First-principles data

PBEsol+SOC run on cubic Mn8C [Fm-3m] (remark: doubtful) finished: magnetic moment = 0.08 μB/atom
r²SCAN run on tetragonal EuCo4As3 [P4/mmm], lattice parameters set to EuCo4P3 values finished: magnetic moment = 0.90 μB/atom
BEEF-vdW run on trigonal Ru3Cu2Co7 [P3m1], lattice parameters set to Ru3Al2Co7 values finished: magnetic moment = 0.83 μB/atom
r²SCAN run on RuNiSi [P4/nmm], on the lattice of PtNiSi finished: magnetic moment = 0.55 μB/atom